{"formula": "anatase TiO2 with 4 Ti replaced by Ta and 1 Ti vacancy per 16 f.u.", "case": "most stable ordering identified (P-4m2), optimized at zero stress", "xc": "HSE06 on r2SCAN+rVV10 geometries", "remark": "not checked against measurements", "theoretical band-gap energy [eV]": 3.50}
{"formula": "tetragonal CaGe2Ni2", "sg": "I4/mmm", "xc": "HSE06", "remark": "not checked against measurements; this method has a lower state, which isn't used", "ballistic-limit conductance per cross-sectional area, current crossing the (001) plane [×10¹⁵ S/m²]": 0.672, "ballistic-limit conductance per cross-sectional area, current crossing the (100) plane [×10¹⁵ S/m²]": 0.800, "ballistic-limit conductance per cross-sectional area, current crossing the (110) plane [×10¹⁵ S/m²]": 0.774, "ballistic-limit conductance per cross-sectional area, current crossing the (101) plane [×10¹⁵ S/m²]": 0.806, "ballistic-limit conductance per cross-sectional area, current crossing the (111) plane [×10¹⁵ S/m²]": 0.783, "orientation-averaged ballistic conductance per unit area [×10¹⁵ S/m²]": 0.775}
{"formula": "zinc-blende Si0.5Ge0.5", "case": "vacancy–vacancy complex (V_Ge–V_Si), an ordered alloy, charge -1, spin 1/2, about C1 symmetry, nucleus: Si with 4 Ge at 2.39 to 2.42 Å, 2.39 Å from the atom with the most spin", "xc": "HSE06", "remark": "the ground state is unsure; sensitive to the k-mesh", "spin density integrated over the atom's Voronoi cell [electrons]": 0.045, "s-orbital spin population in the atom's PAW sphere [electrons]": 0.002, "p-projected spin magnetization within the atom's PAW sphere [electrons]": 0.011, "d-projected spin magnetization within the atom's PAW sphere [electrons]": 0.003}
{"formula": "amorphous In-Ga-Zn oxide (In:Ga:Zn = 3:1:1)", "case": "In atom (bonded to 5 O at 2.08 to 2.21 Å), defect-free, quenched sample 1", "xc": "r2SCAN", "remark": "such values missed their lab check, which had only other elements; a learned potential made the glass", "¹¹⁵In C_Q [MHz]": 164, "electric field gradient asymmetry parameter": 0.32}
{"formula": "gaseous AuBr2", "case": "name: gold dibromide", "xc": "ωB97M-V without VV10//ωB97X-D3(BJ)", "permanent electric dipole moment [D]": 0.00}
{"formula": "cubic MgSr", "sg": "Pm-3m", "case": "r2SCAN lattice parameters and atomic positions", "xc": "LAK", "average Fermi velocity [×10⁵ m/s]": 6.75}
{"formula": "tetragonal MoSi2 (moly disilicide)", "sg": "I4/mmm", "case": "freestanding nanowire (growth direction [001], diameter 0.77 nm), wire stoichiometry Mo9Si18, 27 atoms in the 1D unit cell, temperature 300 K, axial current flow", "xc": "PBEsol + non-self-consistent spin-orbit coupling on rescaled r2SCAN geometries", "remark": "not checked against measurements", "ballistic conductance at -0.2 eV relative to the Fermi level [G₀]": 6.18, "ballistic conductance at -0.1 eV relative to the Fermi level [G₀]": 6.63, "ballistic conductance at +0.1 eV relative to the Fermi level [G₀]": 4.65, "ballistic conductance at +0.2 eV relative to the Fermi level [G₀]": 4.11}
{"formula": "pair of neutral Zr and Nb atoms in vacuum", "case": "lowest-energy state found, zero impact parameter, as a function of c.m. collision energy", "xc": "scalar-relativistic Hartree-Fock", "remark": "not checked against measurements", "distance of closest approach at 3 eV [Å]": 1.896, "distance of closest approach at 10 eV [Å]": 1.633, "distance of closest approach at 30 eV [Å]": 1.408, "distance of closest approach at 100 eV [Å]": 1.147, "distance of closest approach at 300 eV [Å]": 0.911, "distance of closest approach at 1000 eV [Å]": 0.658}
{"formula": "gaseous Zr(NMe2)3", "xc": "PBE0-D3(BJ)", "Zr-L bond length (L bound through N) [Å]": 2.038, "IAO net atomic charge on the central zirconium atom [e]": 0.97, "Q_Bader of the central Zr [e]": 1.82}
{"formula": "α-Ga2O3", "sg": "R-3c", "case": "As on Ga's site, charge +2, no free-carrier scattering, 1e20 defects/cm³, averaged over directions", "xc": "HSE06 (partly with r2SCAN force constants) + T-matrix and Boltzmann transport", "remark": "the same calculation in r2SCAN missed its lab check on dopants that give free carriers; the defect's scattering is probably a little low", "κph at 300 K for a 20 nm phonon-boundary scattering length [W/(m K)]": 5.37, "κph at 300 K for a 100 nm phonon-boundary scattering length [W/(m K)]": 8.09, "κph at 300 K for a 1000 nm phonon-boundary scattering length [W/(m K)]": 11.7}
{"formula": "Ge (Fd-3m) with Sb on 0.463% of the Ge sites (2.0×10²⁰ cm⁻³)", "case": "periodic array of neutral dopants, at the undoped r2SCAN lattice, no spin-orbit coupling, conduction band edge taken at L", "xc": "TASK on r2SCAN geometries", "remark": "not checked against measurements", "relative band velocity at EF (doped/undoped, with the dopant-array band-folding correction)": 1, "fraction of spectral weight remaining in the unfolded band at the Fermi surface (FS) [%]": 99, "Sb character of the band at the Fermi surface [%]": 1.1, "replaced-atom character of the undoped band at the Fermi surface [%]": 0.5}
{"formula": "first Si-N cleavage intermediate (silicon nitride cluster model Si(NH2)2(OH)-NHSiH3, etching species NH2O⁻, aqueous)", "case": "3 further explicit waters, etchant at 1 mol/L, associative path; at this point: adduct", "xc": "B3LYP-D4/C-PCM", "length of the Si–N bond to the leaving group [Å]": 1.751}
{"formula": "Σ3 (112)[1-10] symmetric tilt grain boundary of CsCl-structured NiAl with substitutional Cu on Al sites", "case": "areal solute density 2.49 atoms/nm²", "xc": "PBEsol + Landauer transport", "remark": "the same calculation in r2SCAN missed its lab check on pure metals' clean boundaries; may not be converged", "additional specific resistance due to the solute [fΩ m²]": 0.045, "specific resistance [fΩ m²]": 0.326, "average electron reflection coefficient [%]": 25.5, "Landauer conductance per unit cross-sectional area [×10¹⁵ S/m²]": 0.7827}
{"formula": "amorphous Ga-Zn-O with Ga:Zn = 1:1", "case": "O atom (bonded to 2 Ga and 1 Zn; 3.01 Å from the defect) at interstitial H (charge -1; as H on metal; nearest metals Zn at 1.7 Å, Zn at 1.8 Å, Ga at 2.5 Å, Zn at 3.1 Å and Ga at 3.3 Å)", "xc": "LAK on r2SCAN geometries", "remark": "such values missed their lab check; a learned potential made the glass; usually not the lowest form at this charge", "C_Q(¹⁷O) [MHz]": 5.59}
{"formula": "complexation of [AsCl2(OH)] by Cl⁻ in water that consumes H⁺ and yields [AsCl3] plus H2O", "xc": "DLPNO-CCSD(T)/CBS//B3LYP-D4 plus ωB97M-V/SMD solvation with no outer waters and a literature proton hydration energy", "remark": "not checked against measurements, and ωB97M-V/SMD's mean absolute error on binding constants is 8.1 log units", "common logarithm of the reaction equilibrium constant at 25 °C": 3.3}
{"formula": "gas-phase ion-pair formation e⁻ + Co(CO)(NO)(CNMe) → Co(CO)(CNMe)⁺ + NO⁻ + e⁻", "case": "CNMe: methyl isocyanide", "xc": "ωB97M-V//ωB97X-D3(BJ)", "remark": "not checked against measurements; spin-contaminated", "thermochemical threshold at 0 K [eV]": 7.06}
{"formula": "scission of surface-bound CH2C into surface-bound CH2 and a carbon adatom on Mo(111)", "xc": "r2SCAN+rVV10//rev-vdW-DF2", "remark": "not checked against measurements", "reaction energy relative to isolated adsorbed species, without coadsorbate interactions [eV]": 0.23}
{"formula": "gaseous Ti(NEtMe)", "case": "name: (ethylmethylamido)titanium", "xc": "ωB97M-V//ωB97X-D3(BJ)", "remark": "not checked against measurements", "vertical detachment energy of the anion [eV]": 0.80}
{"formula": "monoclinic InGaZnO4 (indium gallium zinc oxide)", "sg": "P2/m", "case": "Zn antisite on the In site, Ga and Zn ordered in rows, charge 0, spin 1/2, on the In site with 6 O at a mean 2.19 Å, about C2h symmetry, nucleus: O with 2 Ga at 1.90 Å and 1 Zn at 2.00 Å, 3.01 Å from the atom with the most spin, mean of 4 alike", "xc": "r2SCAN on HSE06 geometries", "¹⁷O CQ [MHz]": 4.99, "spin density integrated over the atom's Voronoi cell [electrons]": 0.021}
{"formula": "(111) surface of platinum carrying 8.4 F per nm² on the terrace", "case": "etch step *PtF5 + *F → PtF6(g) (the Pt is an adatom, and takes F from the terrace), A = 1.07 nm² per surface cell", "xc": "RPBE//r2SCAN+rVV10", "remark": "not checked against measurements; its electronic state is in doubt", "activation energy from the initial state [eV]": 0.75, "reverse reaction barrier with the products still adsorbed [eV]": 1.19}
{"formula": "m-hafnium dioxide", "case": "Mg replacing Hf, overall spin moment 1 μB when the defect charge is -1, 0 μB when it is -2", "xc": "r2SCAN", "remark": "one charge is never the lowest (negative U); this method missed its lab check", "(2-/-) defect level above the top of the valence band [eV]": 0.38, "(2-/-) defect level below the bottom of the conduction band [eV]": 4.20}
{"formula": "amorphous In-Zn-O with In:Zn = 1:3", "case": "O atom (bonded to 1 In and 3 Zn; 2.64 Å from the defect) at interstitial H (charge -1; as H on metal; nearest metals Zn at 1.7 Å, Zn at 1.7 Å, Zn at 2.6 Å, In at 3.0 Å and Zn at 3.1 Å)", "xc": "r2SCAN", "remark": "such values missed their lab check; a learned potential made the glass; usually not the lowest form at this charge; includes a lasting rearrangement of the glass", "C_Q(¹⁷O) [MHz]": 3.36, "electric field gradient asymmetry parameter": 0.42}
{"formula": "alpha-cristobalite SiO2 (101) surface carrying 4.9 × 10¹⁴ single silanols/cm²", "case": "band of the O-H stretch of hydrogen-bonded OH bonded to Si (one mode per cell) at the reacting site after the step Hf-O-H* + ZrCl4 → Hf-O-ZrCl3* + HCl (earlier: HfCl4 binds at O-H and loses Cl as HCl, then H2O replaces the grafted group's Cl with OH, releasing HCl (three times)), A_cell = 1.6 nm²", "xc": "PBEsol", "remark": "not checked against measurements; the product may have lower forms", "out-of-plane IR intensity per cell [km/mol]": 180}
{"formula": "wurtzite GaN co-doped with Sr (12.5% of cation sites) and Ti (12.5% of cation sites)", "case": "stress-free, Ga36Sr6Ti6N48 SQS supercell, one configuration, monodomain", "xc": "LDA", "remark": "not checked against measurements", "elastic modulus C11 [GPa]": 263, "elastic modulus C12 [GPa]": 131, "elastic modulus C13 [GPa]": 107, "elastic modulus C33 [GPa]": 279, "elastic modulus C44 [GPa]": 67}
{"formula": "gas-phase dissociative ionization e⁻ + GeMe3(NEtMe) → GeMe3 + NEtMe⁺ (rearranged) + 2 e⁻", "xc": "B2GP-PLYP-D3(BJ)//ωB97X-D3(BJ)", "remark": "not checked against measurements", "thermochemical threshold at 0 K [eV]": 8.42}
{"formula": "amorphous In-Ga-O with In:Ga = 1:2", "case": "Ga atom (neighbours O at 1.81, 1.84, 1.87 and 1.87 Å; nearest metal Ga at 3.10 Å; 3.6 Å from the defect) at an O vacancy (charge +2; the missing O was bonded to 1 In and 2 Ga; nearest metals Ga at 1.8 Å, Ga at 2.2 Å, In at 2.7 Å, Ga at 3.5 Å and Ga at 3.5 Å)", "xc": "r2SCAN", "remark": "such values missed their lab check; a learned potential made the glass; includes a lasting rearrangement of the glass", "⁷¹Ga NMR quadrupolar coupling parameter C_Q [MHz]": -10.9, "electric field gradient asymmetry parameter": 0.43}
{"formula": "amorphous In-Ga-O with In:Ga = 1:1", "case": "In atom (neighbours O at 2.04, 2.06, 2.09 and 2.23 Å; H at 1.87 Å; nearest metal Ga at 3.00 Å; 1.87 Å from the defect) at an O vacancy holding one H (charge +1; as H on metal; the missing O was bonded to 3 In; nearest metals In at 2.0 Å, In at 2.1 Å, In at 2.5 Å, Ga at 3.2 Å and In at 3.5 Å)", "xc": "HSE06 ΔSCF on r2SCAN geometries", "remark": "not checked against measurements; a learned potential made the glass; without the cell's charged background, about 0.2 eV higher per unit of positive charge", "indium 3d core-level binding energy minus its mean value in the film without defects [eV]": 0.15}
{"formula": "hexagonal HfB2 (hafnium diboride)", "sg": "P6/mmm", "case": "Ru diffusing by the vacancy mechanism, substitutional on the Hf site, paired with V_Hf", "xc": "RPBE on r2SCAN geometries", "remark": "not checked against measurements; a lower path may be missing; activation energies built on it missed their lab check", "migration barrier within the (001) plane [eV]": 5.22, "energy of the highest solute–vacancy exchange transition state above the lowest-energy solute–vacancy pair [eV]": 3.77}
{"formula": "Cl atom loss from gaseous CuCl(OH2) to form Cu(OH2)", "xc": "ωB97M-V//ωB97X-D3(BJ)", "remark": "not checked against measurements", "D_0 [eV]": 4.74}
{"formula": "gas-phase dissociative electron attachment e⁻ + CH2=C=O → CH2C⁻ + O", "case": "parent molecule: ketene", "xc": "r2SCAN-D4//ωB97X-D3(BJ)", "remark": "not checked against measurements", "thermochemical threshold at 0 K [eV]": 6.85}
{"formula": "L12 LuPt3", "sg": "Pm-3m", "case": "r2SCAN structure", "xc": "PBEsol", "ballistic-limit conductance per cross-sectional area, current crossing the (001) plane [×10¹⁵ S/m²]": 0.693, "ballistic-limit conductance per cross-sectional area, current crossing the (110) plane [×10¹⁵ S/m²]": 0.708, "ballistic-limit conductance per cross-sectional area, current crossing the (111) plane [×10¹⁵ S/m²]": 0.741}
{"formula": "gaseous Ir(acac)(CO)⁺", "case": "doublet, cation of: (acetylacetonato)(carbonyl)iridium", "xc": "ωB97X-D3(BJ)", "ZPE correction [eV]": 3.346}